| Crystal | System | Method | Remark | Result |
|---|---|---|---|---|
| bare W(100) | one impact of a neutral 8 eV He atom, incident along the normal, on a line that passes 1.19 Å from W at the top and 1.11 Å from W 1.5 Å below the top, slab at 0 K, depths below the host's highest atom, negative above it | r²SCAN molecular dynamics | one trajectory, not a mean | gain in potential energy (at 24 fs) 4.05 eV; gain in potential energy (at 33.9 fs) 3.48 eV; gain in potential energy (at 46.2 fs) 1.00 eV; gain in potential energy (at 56.7 fs) 0.28 eV; gain in potential energy (at 63.5 fs) 0.27 eV; gain in potential energy (at 108.7 fs) 0.29 eV |
| initially bare monoclinic HfO2(-111), then modified (O replaced by 2 Cl: 0.8 per nm²) | recoil ejection of Cl from the surface, Cl atom 0.20 Å below the topmost atom, with 2 Cl-Hf bonds to the surface, 6.731 eV recoil along the outward surface normal, 1.31 nm² cell, 0 K, single trajectory | r²SCAN molecular dynamics | the fragment may still share charge with the slab where its flight was stopped | gain in potential energy (at 8.86 fs) 0.65 eV; gain in potential energy (at 18.65 fs) 1.74 eV; gain in potential energy (at 27.64 fs) 2.56 eV; gain in potential energy (at 39.58 fs) 3.33 eV; gain in potential energy (at 52.81 fs) 3.89 eV; gain in potential energy (at 64.81 fs) 4.23 eV |